Within HSE06, CaN₆ (P2₁/m) is found to have an avg. distance from Ca to its 9 NNs of 2.689 angstrom.